Calculated properties

formula & space group & theory & ΔH_f [eV/atom] \\
\hline
SrZnAsI & R-3m & rVV10 & -1.15 \\
Ca2MgTe3 & P-3m1 & DFT-PBEsol & -1.36 \\
L21 InLaAg2 & - & DFT-r2SCAN & -0.40 \\
TiMoP2 & P-3m1 & PBEsol+SOC & -0.96 \\
ZrRhPdAu & Pmmm & SOGGA & -0.75 \\
Hf3C2 & R3m & DFT-PBEsol & -0.81 \\
Sc3Se2S2 & C2/m & N12 & -1.71 \\
Sc2SbTe & P4/mmm & DFT-PBEsol & -1.11 \\